Computed values

RPBE gives an isolated Fe adatom on O-terminated TiN(111) (a full O monolayer in place of the next N layer) (unreacted with the surface) (remark: the same calculation in r2SCAN+rVV10 missed its lab check; an idealized termination) a binding energy against the free atom (positive if bound) of 2.30 eV.

RPBE on r²SCAN geometries gives vanadium at the Ta position in tantalum mononitride [#187] (rich limits set by the pure elements or spontaneous vacancies, ignoring other compounds) (remark: not checked against measurements) a solution energy (Ta-rich, V from bulk V) of 0.19 eV and a solution energy (N-rich, V from bulk V) of -1.70 eV.

r²SCAN+rVV10 gives a vacuum-separated ZrO₂ (100) slab containing 6 cation planes and constructed from the non-centrosymmetric orthorhombic structure (space group Pca2_1) (polar axis c, with 1 × (3 O replaced by 2 N) on each face per 26 Å² cell) (remark: not checked against measurements; the k-mesh can miss a band edge) an ionisation energy (mean of both faces) of 6.86 eV and an electron affinity (mean of both faces) of 3.70 eV.

r²SCAN on r²SCAN+rVV10 geometries predicts that a vacuum-separated Hf₀.₅Zr₀.₅O₂ (001) slab containing 6 cation planes and constructed from the non-centrosymmetric orthorhombic structure (space group Pca2_1) (polar axis c, Hf and Zr in alternate planes, bare, faces named by its polarization as cut) (remark: not checked against measurements; the film left that phase as it relaxed, and what it became depends on the search) has a vacuum level at the polarization's positive face minus that at its negative face of 0.00 eV.

ωB97X-D3(BJ) gives an intermediate of the gas-phase reaction CoCp(CO)2 + Si(OCH3)(OSiH3)3 → Co(CH3O)(CO)2 + Si(OSiH3)3(cyclo[CHCHCHCHCH]) (singlet, with both the old and the new bonds; second reactant: a molecular model of a methoxy group; surface modeled: silica) a Si-C distance (bond that the reaction forms) of 1.92 Å and a Si-C Mayer bond order (bond that the reaction forms) of 0.94.

r²SCAN molecular dynamics gives the recoil ejection of HfF from the surface of monoclinic HfO₂(1̄11) with a hydroxylated surface of 2.3 μ1-OH and 2.3 bridging OH per nm², in which 3.1 OH per nm² were replaced by F (kick along the outward normal to the group HfF as a whole with ligands that it shared with its neighbours, which has 6 Hf-O and 1 F-Hf bonds to the surface and whose Hf lies 2.01 Å below the highest atom, 1.31 nm² cell at 0 K, one trajectory after a recoil of 20.18 eV, the departing fragment being the kicked atoms with any ligands that hung on them, less any that have broken away) (remark: may be off, as the trajectory didn't conserve energy well) a magnetic moment within the departing fragment's atomic spheres (at 11.8 fs) of 0.00 μB, a magnetic moment within the departing fragment's atomic spheres (at 25.3 fs) of 0.00 μB, a magnetic moment within the departing fragment's atomic spheres (at 38.8 fs) of 0.00 μB, a magnetic moment within the departing fragment's atomic spheres (at 56.8 fs) of 0.00 μB, a magnetic moment within the departing fragment's atomic spheres (at 75.95 fs) of 0.00 μB and a magnetic moment within the departing fragment's atomic spheres (at 101.45 fs) of 0.00 μB.

LDA predicts that wurtzite ZnO with 8.33% Cd on the cation sublattice ((0001) film at -1% biaxial strain, one quasi-random Zn44Cd4O48 cell, uniform polarization reversal through the layered hexagonal structure) (remark: the same calculation in r2SCAN+rVV10 missed its lab check; real films switch at far lower fields) has an intrinsic coercive field from the path's steepest slope (forward) of 43.6 MV/cm and an intrinsic coercive field from the path's steepest slope (backward) of 42.9 MV/cm.

r²SCAN+rVV10 with HSE06 band edges predicts that vanadium at the Hf position in 1T-hafnium disulphide [#164] (remark: a lower state may be missing; this method missed its lab check) has a lowest stable charge of -2 e.

DD-RSH-CAM predicts that Co at the Ga position (CoGa) in CuAu-I GaAlAs₂ (an ordered alloy) has a distance from the Co atom to its nearest neighbour, As (charge 0) of 2.47 Å, a displacement of the Co atom from the lattice site (charge 0) of 0.01 Å, a distance from the Co atom to its nearest neighbour, As (charge -1) of 2.47 Å and a displacement of the Co atom from the lattice site (charge -1) of 0.01 Å.

HSE06 on r²SCAN geometries gives an O atom (bonded to 1 In and 3 Zn; 3.00 Å from the defect) at an O vacancy (charge 0; the missing O was bonded to 4 Zn; nearest metals Zn at 1.5 Å, Zn at 1.6 Å, Zn at 1.7 Å, Zn at 2.9 Å and Zn at 3.2 Å) in amorphous multicomponent oxide with In, Ga and Zn cations in a mole ratio of 5:1:6 (remark: such values missed their lab check; a learned potential made the glass) a quadrupole coupling C_Q of ¹⁷O of -1.85 MHz.

PW6B95-D3(BJ)//ωB97X-D3(BJ) gives the reactant complex of the gas-phase ligand exchange NbH3Cp2 + AlCl3 → NbH2Cp2Cl + AlHCl2 (singlet) (remark: not checked against measurements) an enthalpy at 298 K relative to the separated reactants of -139.0 kJ/mol.

r2SCAN gives an O atom (bonded to 2 In, 1 Ga and 1 Zn; 3.67 Å from the defect) at interstitial H (charge +1; as a hydroxyl; nearest metals Ga at 2.3 Å, Ga at 2.4 Å, Ga at 2.7 Å, Ga at 3.0 Å and Ga at 3.0 Å) in amorphous In-Ga-Zn oxide (In:Ga:Zn = 1:4:1) (remark: such values missed their lab check; a learned potential made the glass) a quadrupole coupling C_Q of ¹⁷O of -2.32 MHz and a field-gradient asymmetry η of 0.88.

HSE06 on r²SCAN geometries predicts that an O atom (bonded to 4 In; 3.55 Å from the defect) (the lower in coupling of 2 such) at interstitial H (charge +1; as a hydroxyl; nearest metals In at 2.4 Å, In at 2.4 Å, In at 2.8 Å, In at 2.9 Å and In at 2.9 Å) in indium gallium oxide (amorphous, 3 In per 1 Ga) (remark: such values missed their lab check; a learned potential made the glass) has a quadrupole coupling C_Q of ¹⁷O of -1.79 MHz.

r²SCAN+rVV10 gives SiH₂I₂ adsorbed on monolayer WS₂ (freestanding) (coverage 0.72 per nm², intact) (remark: not checked against measurements) an adsorption energy (negative if bound) of -0.42 eV.

ωB97M-V/C-PCM//B3LYP-D4 gives the aqueous cleavage of the Si-N bond of SiCl(OH)2-NHSiH3 (a cluster model of nitride with leftover Cl) by water (helped by NH3) (3 further explicit waters, etchant at 1 mol/L, associative path) (remark: this method missed its lab check; the change with temperature is unreliable; ωB97M-V's Si-N barriers are far below those from measured etch rates) a log10 of the Eyring rate per bond in s⁻¹ (80 °C, 1 mol/L of etchant) of 1.3.

PBEsol ΔSCF on r²SCAN+rVV10 geometries predicts that a C atom (in C12H9Co2O6; bonded to 3 H and C; one of 3 alike) of reacted dicobalt hexacarbonyl tert-butylacetylene (split into C12H9Co2O6 (on N and Si) and H (on N)) on bare β-Si₃N₄ (0001) surface (coverage 0.67 per nm²) (remark: not checked against measurements; the surface is metastable, as it has a lower form; other products may be lower) has a core-level C 1s binding-energy shift (relative to C bonded to 3 H and C in gaseous CCTBA) of -0.64 eV.